Calculated properties

According to DFT-r2SCAN, a native oxygen interstitial (O(i)) in HfO2 (space group Pca21, no. 29) (net spin moment: 1 μB for charge +1, 0 μB for charge 0) (remark: one charge is never the lowest (negative U); such energies were too low in their lab check) has a vertical emission energy for radiative electron capture at charge state +1 of 3.73 eV and a vertical photoionisation energy for hole release from charge state +1 of 1.21 eV.